DFT results

DFT (PBEsol) gives tetragonal AgPt2Zr (I4/mmm) an elastic Debye temperature of 313.2 K. GAM predicts that ZnSb2Te (R3m) (remark: doubtful: the gap is so narrow that the bands may be crossed or inverted) has a calculated smallest direct gap of 0.341 eV. DFT (PBEsol) predicts that cubic GaIrMgTi (F-43m) (remark: doubtful) has a mean electronic relative permittivity of 21.33 and a long-wavelength refractive index (mean over directions) of 4.619. r²SCAN+SOC gives monoclinic Au4CuIn (C2/m) a calculated band gap of 0.00 eV.